| Formula | Space group | Case | Method | Remark | Result |
|---|---|---|---|---|---|
| orthorhombic Ca2MgPt2 | Immm | (010) top surface, current in that plane and perpendicular to [100], single crystal with fully diffuse surfaces | r2SCAN + a Boltzmann size-effect model | not checked against measurements; its bulk resistivity comes from a calculation that missed its lab check | ρ(295 K) of a square wire, w = h = 5 nm 40.8 μΩ·cm; ρ(295 K) of a square wire, w = h = 10 nm 26.6 μΩ·cm; ρ(295 K) of a square wire, w = h = 20 nm 19.3 μΩ·cm |
| gas-phase reaction La(NMe2)3 → LaH(NMe2)2 + MeN=CH2 | - | - | ωB97M-V//PBE0-D3(BJ) | not checked against measurements | ΔH_298K for the reaction 185.8 kJ mol⁻¹; reaction Gibbs free energy at 298 K and 1 bar 133 kJ mol⁻¹; reaction Gibbs free energy at 500 K and 1 bar 94 kJ mol⁻¹; reaction Gibbs free energy at 700 K and 1 bar 55 kJ mol⁻¹ |